{"compound": "monolayer Al2SeTe2 in the α-In2Se3 structure with atomic sequence Se–Al–Te–Al–Te from bottom to top", "system": "uniform P reversal, clamped lattice, polar form defined by the fourfold metal at the bottom", "method": "DFT (LDA)", "remark": "not checked against measurements; rough, as the gap is nearly or fully closed; the gap closes away from the polar form, so it's sensitive to the k-mesh", "switching barrier (from the polar form) [meV per 5-atom cell]": 117.82, "switching barrier (back from the reversed form) [meV per 5-atom cell]": 41.02}
{"compound": "alpha-aluminum(III) oxide", "space_group": "R-3c, no. 167", "system": "platinum interstitial (Pt_i), overall spin moment 1 μB when the defect charge is +3, 0 μB when it is +2", "method": "DFT-r2SCAN", "remark": "the same atoms are lower as another defect", "mass-weighted displacement ΔQ between the charge states (+3/+2) [amu^½ Å]": 2.28, "largest displacement of an atom between the charge states (+3/+2) [Å]": 0.20}
{"compound": "VAl3 (vanadium trialuminide)", "space_group": "I4/mmm, no. 139", "system": "D0₂₂, ideal tension in [001], relaxed transverse and shear stresses", "method": "DFT-r2SCAN", "remark": "run without spin, though a magnetic state lies lower at the highest stress; past the first instability in r2SCAN", "true tensile stress (at 17.5% tensile strain) [GPa]": 30.1, "true tensile stress (at 20% tensile strain) [GPa]": 31.6, "true tensile stress (at 22.5% tensile strain) [GPa]": 32.5, "true tensile stress (at 25% tensile strain) [GPa]": 32.9, "true tensile stress (at 27.5% tensile strain) [GPa]": 32.8, "true tensile stress (at 30% tensile strain) [GPa]": 32.2}
{"compound": "CH3OH* → CH2OH* + H* on Rh(111) precovered with 11.9 F/nm²", "system": "cell cross-section 1.01 nm^2", "method": "r2SCAN+rVV10//rev-vdW-DF2", "remark": "not checked against measurements; includes a transfer of charge that depends on the cell, and is probably overstated; the slab's lower magnetic state isn't used", "reaction energy (each species adsorbed separately) [eV]": 0.45}
{"compound": "2H-WSe2 (P63/mmc) with O on 6.25% of the Se sites (2.0×10²¹ cm⁻³)", "system": "bulk layered crystal, periodic array of neutral dopants, at the undoped r2SCAN+rVV10 lattice, no spin-orbit coupling", "method": "LAK on r2SCAN+rVV10 geometries", "remark": "not checked against measurements", "energy of the conduction valley at 0.25 of the way from K to H relative to the band edge (undoped host) [eV]": 0.263, "change on doping in the energy of the conduction valley at 0.25 of the way from K to H relative to the band edge [eV]": -0.260, "depth of the valence valley at K below the valence band edge (undoped host) [eV]": 0.222, "change on doping in the depth of the valence valley at K below the valence band edge [eV]": 0.225}
{"compound": "Ruddlesden-Popper Sr4Ti3O10 in which La occupies 1 of the Sr sites and Sc occupies 1 of the Ti sites in each 2-formula-unit cell", "system": "relaxed to zero stress, lowest-energy configuration sampled, SG P1", "method": "r2SCAN+rVV10", "remark": "not checked against measurements; the Ruddlesden-Popper cell can't hold tilts that may lower it", "share of O in the valence band edge": 0.95, "share of Ti in the conduction band edge": 0.94}
{"compound": "an Al vacancy near the interface of pseudomorphic Al0.25Ga0.75N on GaN(0001)", "system": "6.1 Å into the Al0.25Ga0.75N from interface 2, the N face, (000-1), of GaN against Al0.25Ga0.75N, at a site bonded to 4 N", "method": "DFT-r2SCAN", "remark": "one site in one model; a metastable level in HSE06; the defect moves or rebonds away from this site; the same calculation in HSE06 missed its lab check", "transition level above valence band of GaN (+3/+2) [eV]": 0.36}
{"compound": "fluorinated monoclinic HfO2(001), with 7.6 bridging F per nm²", "system": "surface Hf atom (bonded to 4 O and 2 F, and to C of the adsorbate; 1.0 Å below the adsorbate-free surface's top heavy atom) beside intact adsorbed Ru(EtCp)2, coverage 0.95 per nm²", "method": "r2SCAN ΔSCF on r2SCAN+rVV10 geometries", "remark": "its lab check passed, but had no case like this; one of several forms of this termination; the surface is metastable, as it has a lower form; its calibration, in a metal, may not carry over; less sure, as electrons probably drifted into a level that the hole pulls down; less sure for a transition metal in a compound", "core-level Hf 4f7/2 binding energy (from the vacuum level of the adsorbate-free surface, calibrated to one measured line) [eV]": 22.55}
{"compound": "gas-phase abstraction Mo((CH3)3CN)2Cl2 + OH → Mo(CH3C(CH2)(CH3)N)((CH3)3CN)Cl2 + H2O", "method": "transition-state theory with Eckart tunneling on PW6B95-D3(BJ)//ωB97X-D3(BJ)", "remark": "not checked against measurements", "log10 of the rate constant in cm³ molecule⁻¹ s⁻¹ (100 °C, high-pressure limit)": -11.4, "log10 of the rate constant in cm³ molecule⁻¹ s⁻¹ (200 °C, high-pressure limit)": -11.7, "log10 of the rate constant in cm³ molecule⁻¹ s⁻¹ (300 °C, high-pressure limit)": -11.9, "log10 of the rate constant in cm³ molecule⁻¹ s⁻¹ (400 °C, high-pressure limit)": -12.1}
{"compound": "gas-phase dissociative electron attachment e⁻ + CoCp(CO)(OH2) → Co(CO)(OH2) + Cp⁻", "method": "ωB97M-V//ωB97X-D3(BJ)", "remark": "not checked against measurements; a ground state's spin is unsure", "thermochemical threshold energy at 0 K [eV]": 1.28}
{"compound": "aqueous cleavage of the Ga-O bond of Ga(OH)2(H2O)-OZn(OH)(H2O)2 (a cluster model of an oxide of In, Ga, Zn or Sn, such as IGZO or ITO) by HF with H3O⁺", "system": "microsolvated by 3 additional H2O, c(preassociated etchant) = 1 mol/L, entering ligand first adds to the metal center", "method": "ωB97M-V/SMD//B3LYP-D4", "remark": "this method missed its lab check; the metal has fewer neighbors than in many solids, so may react far more easily than its film; the metal may hold too few waters; ωB97M-V's barriers on metals are below measured ones; forms with a further bridge, which can be much lower, were left out", "gas-phase electronic part of the Gibbs energy barrier at 25 °C [kJ/mol]": 159.6, "continuum solvation part of the Gibbs energy barrier at 25 °C [kJ/mol]": -93.6, "zero-point part of the Gibbs energy barrier at 25 °C [kJ/mol]": -17.2, "thermal enthalpy part of the Gibbs energy barrier at 25 °C [kJ/mol]": -4.3, "entropic (-TΔS) part of the Gibbs energy barrier at 25 °C [kJ/mol]": 9.2}
{"compound": "ordered In0.25Al0.75P", "space_group": "P-43m, no. 215", "system": "potassium substituting for indium (KIn), ordered phase of the alloy", "method": "r2SCAN with HSE06 band edges + a polaron self-interaction correction", "remark": "a charge may not be stable; such peaks were too low in GaN", "emission peak if radiative (electron capture at charge -1) [eV]": 0.67}
{"compound": "amorphous Al2O3 on an amorphous InGaZnO4 substrate", "system": "Ga atom (bonded to 4 O at 1.80 to 2.01 Å and 1 F at 2.04 Å; bonded to the added F; 5.3 Å into the amorphous InGaZnO4 from the interface) at an O vacancy with added F (charge +1; 6.3 Å into the amorphous InGaZnO4 from the interface) in a stack", "method": "r2SCAN ΔSCF on HSE06 geometries", "remark": "atoms' shifts narrowly missed their lab check; one small model of the interface", "core-level Ga 2p binding-energy shift (relative to the mean line inside the amorphous InGaZnO4 without the defect) [eV]": 0.47}
{"compound": "ferroelectric Pca2_1 Hf0.5Zr0.5O2(001) film sandwiched between Mo(110) electrodes under short-circuit conditions", "system": "8 cation planes thick, ordered alloy, bcc Mo strained to fit the film, single domain, polarization counted from cubic fluorite, with Ge in place of all the outermost cations at its top interface, polarized toward the top interface", "method": "PBEsol on r2SCAN+rVV10 geometries", "remark": "not checked against measurements; an interface reacted", "out-of-plane electric field in the film (negative if it opposes the polarization) [MV/cm]": -2.3}
{"compound": "AlAs (F-43m) with Mg on 6.25% of the Al sites (1.4×10²¹ cm⁻³)", "system": "periodic array of neutral dopants, at the undoped r2SCAN lattice, no spin-orbit coupling", "method": "DFT-r2SCAN", "remark": "not checked against measurements", "Fermi level below the valence band edge [eV]": 0.189, "Fermi level below the conduction band edge [eV]": 1.978}
{"compound": "BAs", "space_group": "F-43m", "system": "under a constant hydrostatic pressure of 4 GPa", "method": "DFT-r2SCAN", "lattice constant a [Å]": 4.743, "experimental value": "BAs (cubic, F-43m) at ambient pressure: a = 4.777 Å (298 K)"}
{"compound": "TiO2(101) (anatase, clean surface)", "system": "surface Ti atom (bonded to 5 O, and to F of the adsorbate; 0.8 Å below the adsorbate-free surface's top heavy atom) beside intact adsorbed CHF3, 0.86 nm⁻² coverage", "method": "HSE06 ΔSCF on r2SCAN+rVV10 geometries", "remark": "its lab check passed, but had no case like this; less sure for a transition metal in a compound", "core-level Ti 2p3/2 binding-energy shift (relative to the substrate's own line) [eV]": -0.08}
{"compound": "amorphous ternary oxide containing indium and gallium in a mole ratio of 1 to 1", "system": "In atom (bonded to 6 O; to 5 O without the defect; 2.79 Å from the defect) at an O vacancy holding two H (charge +2; as one H on metal and a hydroxyl; the missing O was bonded to 2 In and 1 Ga; nearest metals Ga at 1.8 Å, In at 2.3 Å, In at 2.9 Å, In at 3.7 Å and Ga at 3.7 Å)", "method": "DFT-r2SCAN", "remark": "such values missed their lab check, which had only other elements; a learned potential made the glass", "quadrupole coupling C_Q of ¹¹⁵In [MHz]": 318, "field-gradient asymmetry η": 0.47}
{"compound": "N substituting for O near the interface of Al2O3 on Al0.25Ga0.75N(0001)", "system": "interface 1: amorphous Al2O3 on the (0001) Ga-terminated face of Al0.25Ga0.75N, site 0.7 Å into the Al2O3, bonded to 2 Al + 1 Ga", "method": "DFT-HSE06", "remark": "one site in one model; this method missed its lab check", "effective correlation energy U (charge +1) [eV]": 0.75, "effective correlation energy U (charge 0) [eV]": 1.10}
{"compound": "interstitial O near the interface of amorphous HfO2 on amorphous In3GaZn2O8", "system": "4.3 Å into the amorphous In3GaZn2O8 from interface 2, bonded to 1 In + 2 O at charge +2, bonded to 3 In + 1 Zn at charge -2", "method": "DFT-HSE06", "remark": "one site in one model; the glass itself may hold the carrier; includes a wider rearrangement of the stack; not converged with the cell's size; this method missed its lab check; includes rebonding", "mass-weighted displacement ΔQ between the charge states (0/-2) [amu^½ Å]": 22.3}
{"compound": "bixbyite yttrium sesquioxide", "system": "aluminum substituting for yttrium (AlY), net charge -1, near-C2 geometry, strictly C1", "method": "PBEsol at r2SCAN's lattice", "mean distance from Al to 4 O neighbours (for the defect's Al) [Å]": 1.881}
{"compound": "reaction Ru(C2H5)Cp(CO)2* → Ru(C2H5)(CO)2* + (Cp)* on Ru(0001) precovered with 3.8 NH per nm²", "system": "cell cross-section 1.59 nm^2", "method": "harmonic transition-state theory on rev-vdW-DF2", "remark": "this method missed its lab check on clean surfaces' barriers; DFT didn't follow the whole path; may be too fast, as any rise to the separated fragments isn't counted", "log10 of the forward rate constant in s⁻¹ (200 °C)": 7.2, "log10 of the forward rate constant in s⁻¹ (300 °C)": 8.2, "log10 of the forward rate constant in s⁻¹ (400 °C)": 8.9, "log10 of the reaction probability per collision from the gas (300 °C, if the layer doesn't block it)": 0.0}
{"compound": "gaseous SiMe2(OEt)", "system": "name: ethoxodimethylsilicon", "method": "G0W0@ωB97X-D3(BJ)//ωB97X-D3(BJ)", "remark": "not checked against measurements", "binding energy of occupied level 19 (counted from the highest, with levels of like energy grouped) [eV]": 24.2, "binding energy of occupied level 20 (counted from the highest, with levels of like energy grouped) [eV]": 30.8}
{"compound": "bare (110)-oriented molybdenum surface", "system": "N atom (in C4H12N2Ti; bonded to 2 C and Ti, and to Mo of the surface) of the adsorbed product of the step Ti(NMe2)3* → Ti(NMe2)2* + NMe2* (earlier: Ti(NMe2)4 dissociates at its bond to NMe2), 0.89 nm⁻² coverage", "method": "PBEsol ΔSCF on r2SCAN+rVV10 geometries", "remark": "its lab check passed, but had no case like this; the product may have lower forms", "core-level N 1s binding energy (from the Fermi level, calibrated to one measured line) [eV]": 398.70}
{"compound": "amorphous 1:4:1 indium-gallium-zinc oxide", "system": "In atom (with a share of the trapped electrons; neighbours O at 2.07, 2.18, 2.34 and 2.47 Å; nearest metal Ga at 2.64 Å; 1.81 Å from the defect) at an O vacancy (charge 0; the missing O was bonded to 1 In, 1 Ga and 1 Zn; nearest metals Ga at 1.5 Å, In at 1.8 Å, Zn at 2.5 Å, Ga at 3.3 Å and Ga at 3.5 Å)", "method": "LAK ΔSCF on r2SCAN geometries", "remark": "not checked against measurements; a learned potential made the glass", "core-level In 3d binding-energy shift (relative to its element's mean in the defect-free film) [eV]": -0.45}
{"compound": "W(110) with no preadsorbed species", "system": "band of the bend of CH bonded to two C and W (mixed with the C-C stretch of CH bonded to two C and W; bend of CH bonded to two C and two W; the 3rd highest in wavenumber of 7 such; one mode per cell) at the reacting site after the step aniline → NHPh* + H* (aniline dissociates at a bond to H), supercell cross-section 1.1 nm²", "method": "DFT-PBEsol", "remark": "not checked against measurements; the product may have lower forms", "infrared intensity (per cell, field normal to the surface) [km/mol]": 0.1}
{"compound": "4H-SiC(0001) with a full H monolayer on the surface Si atoms, after 3.1 nm⁻² of the H have been replaced by Cl", "system": "0.98 nm^2 surface supercell", "method": "r2SCAN+rVV10", "remark": "on the hexagonally stacked one of this polytype's two terraces", "mean Bader charge (added Cl bonded to 1 Si) [e]": -0.78, "mean Cl-Si bond length (added Cl bonded to 1 Si) [Å]": 2.068}
{"compound": "ZrSiO4", "space_group": "I41/amd", "system": "vacancy of O next to interstitial H, charge -1, atom: Si with 3 O at 1.68 to 1.70 Å, 1.4 Å from the defect", "method": "DFT-r2SCAN", "remark": "the vacancy's electrons may be shared out unevenly", "Bader charge of Si (ground state) [e]": 1.98, "change in the Bader charge of Si (from the perfect crystal) [e]": -1.21}
{"compound": "amorphous 1:1:4 indium-gallium-zinc oxide", "system": "Zn atom (neighbours O at 1.84, 1.85 and 1.96 Å; nearest metal Zn at 2.77 Å; 3.69 Å from the defect) at an O vacancy (charge +2; the missing O was bonded to 1 Ga and 3 Zn; nearest metals Ga at 1.8 Å, Zn at 2.0 Å, Zn at 2.3 Å, Zn at 2.5 Å and Ga at 2.9 Å)", "method": "DFT-r2SCAN", "remark": "such values missed their lab check; a learned potential made the glass", "quadrupole coupling C_Q of ⁶⁷Zn [MHz]": 55.2, "field-gradient asymmetry η": 0.50}
{"compound": "ordered Mg0.25Zn0.75Se", "space_group": "P-43m, no. 215", "system": "rhenium substituting for magnesium (ReMg), ordered phase of the alloy", "method": "DFT-r2SCAN", "distance from the Re atom to its nearest neighbour, Se (charge 0) [Å]": 2.56, "displacement of the Re atom from the lattice site (charge 0) [Å]": 0.01}
{"compound": "an O vacancy with added 2 H near the interface of Si4O5N2 on Si(001)", "system": "4.7 Å into the amorphous Si4O5N2 from interface 1", "method": "HISS", "remark": "one site in one model; the defect moves or rebonds away from this site; its rebonding leaves an atom further out short of a bond; the passivant doesn't stay bonded at the defect; not checked against measurements", "binding energy (positive if bound) relative to 2 free H atoms (charge +2 before and after) [eV]": 3.34, "binding energy (positive if bound) relative to 2 free H atoms (charge +1 before and after) [eV]": 2.90}
{"compound": "O_i near the a-Al2O3/a-In3GaZn2O8 interface", "system": "a-Al2O3, 2.2 Å from interface 1, neighbours 1 Al + 1 In + 1 O at q = +2, 2 Al + 1 In at q = -2", "method": "HISS", "remark": "one site in one model; not converged with the cell's size; the same calculation in HSE06 missed its lab check", "effective correlation energy U (charge 0) [eV]": 0.73}